Calculated properties

TaNbGa6 (Cmmm), 1 + 1 superlattice / PBE / volume 16.1 Å³ per atom
monoclinic LiAgF (P2/m), (1+1) SL / PBEsol / volume 13.0 Å³ per atom